transition-state theory on optB88-vdW//r2SCAN+rVV10 (no better than guessing on published processes) run on Cu(111) (bare) versus SiOCH, represented by methylated amorphous SiO2 with 2.8 Si–CH3 and 1.4 OH per nm², initial uptake of bis(ethylcyclopentadienyl)ruthenium after the inhibitor aniline (100 Pa; a layer with a one-molecule gap in each cell wherever it stays), p_precursor = 10 Pa (remark: r2SCAN+rVV10 missed its lab check on sticking probabilities; first steps on ideal surfaces, not a film's selectivity; one patch of a glass that a learned potential made; the limits are for a further step that takes 1 s or no time; the slab may have a lower form; this approach missed its lab check on selectivity; uptake on Cu(111) is rough; uptake on SiOCH is rough) finished: lower bound on the uptake rate on Cu(111) relative to that on SiOCH at 150 °C, as log10 = 9.4, lower bound on the uptake rate on Cu(111) relative to that on SiOCH at 250 °C, as log10 = 9.8, lower bound on the uptake rate on Cu(111) relative to that on SiOCH at 350 °C, as log10 = 7.6, orders of magnitude by which uptake on Cu(111) is faster than on SiOCH at 150 °C, upper limit = 18.1, orders of magnitude by which uptake on Cu(111) is faster than on SiOCH at 250 °C, upper limit = 13.2, orders of magnitude by which uptake on Cu(111) is faster than on SiOCH at 350 °C, upper limit = 10.4